Computed values

Task: estimate the DFT-r2SCAN result for an O atom (bonded to 2 Ga and 1 Zn; 3.83 Å from the defect) at interstitial H (charge -1; as H on metal; nearest metals Ga at 1.6 Å, Zn at 1.8 Å, Ga at 2.9 Å, Ga at 3.2 Å and Zn at 3.2 Å) in a-Ga-Zn-O (cation ratio Ga:Zn = 2:1) (remark: such values missed their lab check; a learned potential made the glass; usually not the lowest form at this charge).
Answer: ¹⁷O quadrupole coupling constant (C_Q) -4.83 MHz and EFG asymmetry parameter η 0.53

Q: What does r²SCAN on rescaled PBEsol geometries give for an unsupported Ø 0.56 nm nanowire with [111] axial orientation, made of nickel (space group Fm-3m) (14 atoms per repeat) (remark: not checked against measurements)?
A: The per-atom excess energy E_exc vs. bulk (0 K) is 1.288 eV/atom and the effective surface energy γ_eff at 0 K (excess energy per nominal area) is 2.74 J/m^2.

Task: estimate the ωB97M-V/SMD//B3LYP-D4 result for the second transition state in the aqueous cleavage of the Si-O bond of Si(OH)3-OSi(NH2)3 (a cluster model of silicon oxynitride) by F⁻ (3 further explicit waters, etchant at 1 mol/L, associative path; at this point: Si-O breaks).
Answer: Si–O(leaving group) Wiberg bond index 0.23, IAO atomic charge at the Si centre 1.92 e and IAO charge on the leaving O -1.03 e

Q: What does PBEsol on rescaled r²SCAN geometries give for an unsupported Ø 0.93 nm nanowire with [100] axial orientation, made of zirconium disilicide (space group Cmcm) (15 atoms per repeat, as Zr5Si10) (remark: partly reconstructed from the ideal cut; its moments gain little, and may vanish with more k-points)?
A: The density of states at the Fermi level is 0.540 states/(eV atom).

Task: estimate the DFT-r2SCAN result for interstitial He (He_i) in cobalt monosilicide (space group P2_13) (most stable site, He next to 2 Co and 1 Si, He taken from He gas) (remark: not checked against measurements).
Answer: E_sol (no ZPE) 6.06 eV and zero-point-corrected energy of solution ΔE_sol 6.16 eV

Task: estimate the DFT-HSE06 result for Ti on Hf's site next to Y on Hf's site in HfZrO4 (space group Pc) (polar orthorhombic phase, Hf and Zr in alternate (001) planes, charge 0, spin 1/2, about C1 symmetry, nucleus: O with 1 Hf at 2.13 Å, 1 Ti at 2.14 Å, 1 O at 2.26 Å and 1 Zr at 2.27 Å, with the most spin) (remark: a lower, rearranged state exists).
Answer: isotropic hyperfine interaction with the oxygen-17 nucleus -61.2 MHz, anisotropic part b of the ¹⁷O hyperfine interaction (A∥ = a_iso + 2b) -95.8 MHz, oxygen-17 quadrupole coupling constant (QCC) -9.41 MHz, EFG asymmetry parameter η 0.06, Voronoi spin population of the atom 0.612 electrons and PAW-sphere s spin population of the atom 0.012 electrons

Task: estimate the rev-vdW-DF2 result for AlH(CH3)2* → AlH(CH3)* + CH3* on Al/Ni-terminated NiAl(110) with 22.4 Ni/nm² preadsorbed (0.94 nm² cell) (remark: this method missed its lab check on clean surfaces' barriers; the surface itself rearranges).
Answer: Ea,app (from the gas-phase reactant) -2.44 eV and ETS(covered) − ETS(clean), both relative to the gas phase -1.05 eV

Q: What does DFT-HSE06 give for F on O's site in amorphous In-Ga oxide (In:Ga = 3:1) (mean over sites) (remark: a learned potential made the glass; not checked against measurements; a lower hop is often missed; one hop doesn't show how mobile it is)?
A: The minimum Ea for a single F hop (q = +1) is 1.74 eV.

Task: estimate the DFT-r2SCAN result for a Zn atom (neighbours O at 1.92, 1.93 and 2.06 Å; H at 1.65 Å; nearest metal Zn at 2.92 Å; 1.65 Å from the defect) at interstitial H (charge -1; as H on metal; nearest metals Zn at 1.6 Å, Ga at 1.8 Å, Ga at 2.6 Å, Ga at 3.2 Å and In at 3.2 Å) in amorphous In-Ga-Zn oxide (In:Ga:Zn = 1:2:1) (remark: such values missed their lab check; a learned potential made the glass; usually not the lowest form at this charge; includes a lasting rearrangement of the glass).
Answer: C_Q(⁶⁷Zn) 27.9 MHz and EFG asymmetry parameter η 0.60

Q: What does DD-PBE0 give for H_O (one H on an O site) in amorphous In-Ga-Zn oxide with In:Ga:Zn = 3:2:1 (remark: a learned potential made the glass; not checked against measurements; in r2SCAN it would probably ionise first at some sites)?
A: The standard deviation over sites of the lowest single-hop barrier, charge +1, from H on metal to a hydroxyl is 0.32 eV.

Task: estimate the optB88-vdW on rev-vdW-DF2 geometries result for an ordered monolayer of the phosphonic acid C18H39O3P (R-PO(OH)2 → RPO3H* + ½ H2, R = octadecyl) on clean Ta-terminated θ-TaN(0001) (4.48 molecules per nm², 1 per cell) (remark: this kind of calculation missed its lab check; such changes were mostly too negative; noisy by about 0.05 eV).
Answer: work function change upon coating -3.43 eV

Task: estimate the r²SCAN+rVV10 result for a loss peak (mostly the O-H stretch of OH bonded to Ru and Si) in the infrared difference spectrum (after less before, reacting groups only, field normal to the surface, 20 cm-1 line width) of the step O-Ru(EtCp)* + N2H4 → O-Ru(NHNH2)* + EtCpH (earlier: Ru(EtCp)(dmpd) binds at O-H and loses dmpd as Hdmpd; dmpd = 2,4-dimethylpentadienyl) on α-cristobalite SiO2(101) with 4.9 single silanols per nm² (1.6 nm² cell) (remark: such values missed their lab check in r2SCAN+rVV10; the product may have lower forms).
Answer: harmonic frequency 3789 cm^-1

Q: What does r²SCAN+rVV10 on r²SCAN geometries give for one impact of a neutral 50 eV Ar atom on pristine Si(100) in the p(2×2) asymmetric-dimer structure (incident at 30° from the normal, on a line that passes 0.69 Å from Si at the top and 1.27 Å from Si 1.4 Å below the top, slab at 0 K, at the moment of the greatest force on the projectile) (remark: not checked against measurements; one trajectory, not a mean)?
A: The E_pot relative to the resting slab plus the isolated projectile is 16.95 eV.

Task: estimate the DFT (LDA) result for the AbBcBbA BcCaCcB to AbBcBbA CaAbAaC sliding transition of a parallel MoSi2N4 bilayer (at +4% biaxial strain, sites lettered from the bottom, anions in capitals) (remark: not checked against measurements).
Answer: shear domain wall energy (Frenkel-Kontorova model) 1.639 eV/nm, tensile-type domain boundary energy (Frenkel-Kontorova) 2.640 eV/nm and FK-model width of a tensile domain boundary 10.24 nm

Task: estimate the DFT-HSE06 result for C on Al's site next to Ga on Al's site in alpha-Al2O3 (space group R-3c) (charge +3, spin 1, about C1 symmetry, nucleus: O with 3 Al at 1.84 to 2.03 Å, 2.81 Å from the atom with the most spin).
Answer: isotropic hyperfine interaction with the oxygen-17 nucleus -25.0 MHz, anisotropic part b of the ¹⁷O hyperfine interaction (A∥ = a_iso + 2b) -56.3 MHz, oxygen-17 quadrupole coupling constant (QCC) -11.5 MHz, EFG asymmetry parameter η 0.26, Voronoi spin population of the atom 0.715 electrons and PAW-sphere s spin population of the atom 0.011 electrons

Task: estimate the DFT-r2SCAN result for an In atom (bonded to 4 O; 3.32 Å from the defect) at interstitial H (charge +1; as a hydroxyl; nearest metals In at 2.6 Å, In at 2.8 Å, In at 2.9 Å, In at 2.9 Å and In at 3.1 Å) in a-In-Zn-O (cation ratio In:Zn = 5:1) (remark: not checked against measurements; a learned potential made the glass; without the cell's charged background, about 0.2 eV higher per unit of positive charge; with the core hole its sign may differ).
Answer: initial-state In 1s core-level binding energy shift relative to the In average in the defect-free film 0.05 eV and initial-state In 1s core-level shift (CLS) from the same atom's binding energy in the pristine structure 0.08 eV

Task: estimate the HISS + transition-state theory with a kT/h prefactor result for a Si dangling bond (backed by two Si and one Ge, a centre of the Pb family) near the interface of SiO2 on Si0.5Ge0.5(001) pseudomorphic to Si (0.9 Å into the Si0.5Ge0.5 from interface 1, total charge 0, reaction: Si• + NH3 → Si-NH2 + H) (remark: one path at one site in one model; the bonds that change differ from those named; the released atom ends up bonded, not free; may include a change elsewhere in the stack; the products have a lower arrangement; not checked against measurements).
Answer: log10 of the ZPE-corrected reverse rate constant in s⁻¹ at 125 °C 3.9 and log10 of the ZPE-corrected reverse rate constant in s⁻¹ at 400 °C 7.8

Task: estimate the rev-vdW-DF2 result for atomic Si adsorbed on Si-terminated MnP-type RhSi(011) (axes b < a < c) precovered with 13.9 F per nm² (1.58 nm² cell) (remark: the surface itself rearranges; the layer rearranges into a lower form than its reference; the layer has a lower arrangement that the search missed; the search may have missed a lower arrangement of the layer; may include a further rebuilding of the surface; the layer is metastable).
Answer: net Bader charge of the adsorbate 0.68 e, adsorption-induced work function change -0.05 eV and ω_max of the adsorbate (harmonic) 311 cm^-1

Task: estimate the HSE06-D3(BJ)//r²SCAN+rVV10 result for the reaction Mg(dmae)* + F* → Mg vacancy + MgF(dmae)(g) (dmae = 2-dimethylaminoethoxide) at a top Mg atom (originally bonded to 5 F) on MgF2(110) facet (1.58 nm² cell) (remark: not checked against measurements).
Answer: energy to desorb the etch product 6.36 eV

Task: estimate the r²SCAN-D4/SMD//B3LYP-D4 result for Si–Si bond scission by HF2⁻ in water for the silicon model cluster Si(SiH3)F2–SiH3 (no further explicit waters, etchant at 1 mol/L, associative path) (remark: this method missed its lab check; the change with temperature is unreliable; with so few waters the barrier may be far off).
Answer: lg(k/s⁻¹) per bond from Eyring theory at 80 °C and c(etchant) = 1 mol/L 4.8

Q: What does optB86b-vdW on r²SCAN geometries give for K diffusion by exchange with a vacancy in rhodium aluminide (space group Pm-3m) (on Rh's site, paired with a vacancy of Rh, rich limits set by the pure elements or spontaneous vacancies, ignoring other compounds) (remark: the same calculation in r2SCAN missed its lab check; may not be converged with the cell's size; an upper bound; diffusion in real samples may be far faster)?
A: The activation energy of diffusion with equilibrium vacancies, Rh-rich is 4.64 eV and the activation energy of diffusion with equilibrium vacancies, Al-rich is 2.91 eV.

Q: What does RPBE on r²SCAN geometries give for one impact of a neutral 5 eV H atom on Si3N4 (amorphous, with F and NH, rearranged) (incident along the normal, on a line that passes 1.77 Å from H 0.7 Å above the top and 1.30 Å from N at the top, slab at 0 K, at the moment of the greatest force on the projectile) (remark: not checked against measurements; one trajectory, not a mean; a learned potential made the glass)?
A: The E_pot relative to the resting slab plus the isolated projectile is 3.46 eV.

Task: estimate the r²SCAN molecular dynamics result for one impact of a neutral 50 eV Ar atom on bare TiN(100) surface (incident along the normal, on a line that passes 0.63 Å from N at the top and 1.49 Å from Ti 0.2 Å below the top, slab at 0 K, depths below the host's highest atom, negative above it) (remark: one trajectory, not a mean).
Answer: kinetic energy of the target slab 24.6 fs into the simulation 9.85 eV, kinetic energy of the target slab 31.9 fs into the simulation 19.88 eV, kinetic energy of the target slab 93 fs into the simulation 11.42 eV, kinetic energy of the target slab 149.4 fs into the simulation 12.91 eV, kinetic energy of the target slab 174.8 fs into the simulation 13.80 eV and kinetic energy of the target slab 204.8 fs into the simulation 15.44 eV

Task: estimate the PBE0-D3(BJ)//ωB97X-D3(BJ) result for the gas-phase ligand exchange IrCl3 + SiH2Cl2 → IrHCl2 + SiHCl3 (remark: not checked against measurements; strong spin-orbit coupling is left out).
Answer: TS enthalpy at 298 K vs. separated reactants (triplet path, step 2 of 2) -85.9 kJ mol⁻¹